## Au10SnGe (P-1)
LDA results
remark: doubtful: it includes the strain energy of another functional's geometry
enthalpy of mixing ΔH_mix from the C2/m end members Au5Ge and Au5Sn: -0.481 meV per atom